Calculated properties

With hybrid DFT (HSE06), we obtain for Cs2MoOBr5 (space group I4mm, No. 107) a lowest zone-center optical phonon frequency (negative if imaginary) of 11.17 cm-1. With EAM (force field), we obtain for Pt8Cu (space group I4/mmm, No. 139) a bulk modulus B0 of 280 GPa. With rMGGAC, we obtain for MgIn2Te4 (magnesium indium telluride) (space group P-42m, No. 111) (remark: doubtful) an electron band mass of 0.22 mₑ. With hybrid DFT (HSE06), we obtain for TiAu2Ga (space group P63/mmc, No. 194) a mean atomic volume of 17.3 Å³/atom. With DFT (r2SCAN), we obtain for Ag2RbPS4 (space group I-42m, No. 121) a crystallographic density Dx of 4.095 g/cc, an avg. NN distance rNN of 2.346 Å, an a of 6.674 Å, a c lattice constant of 8.383 Å and an avg. NN distance at the Ag site (4 neighbors) of 2.622 Å. With DFT (r2SCAN), we obtain for La2TiNbGe2 (space group P-4m2, No. 115) a crystallographic density Dx of 6.566 g/cc, an avg. NN distance rNN of 2.860 Å, an a of 4.104 Å, a c lattice constant of 8.467 Å and an avg. NN distance at the La site (9 neighbors) of 3.362 Å. With r2SCAN+D3(BJ), we obtain for N3SO2F (space group Cc) (at 1 GPa) a calculated band gap of 4.87 eV. Calculations on ordered PbSe0.25Te0.75 (space group P4/mmm, No. 123) (ε_biax = +3% in the (110) plane, all other strains zero) with LC-ωPBE yield a calculated band gap of 4.79 eV. With optPBE-vdW, we obtain for 4H-Ge (space group P63/mmc) a lowest zone-center optical phonon frequency (negative if imaginary) of 49.65 cm-1. With WC, we obtain for ordered CdS0.4Te0.6 (space group I-4m2, No. 119) a directionally averaged hole effective mass (harmonic mean) of 0.181 mₑ. With hybrid DFT (HSE06), we obtain for HfSnO4 (space group Cmmm) (+1% biaxial strain in the (001) plane, other dimensions held) a calculated lowest direct band-gap energy E_dir of 3.963 eV. Calculations on chalcopyrite magnesium silicon arsenide (biaxially strained by +3% in the (001) plane) with hybrid DFT (HSE06) yield a mean atomic volume of 23.7 Å³/atom.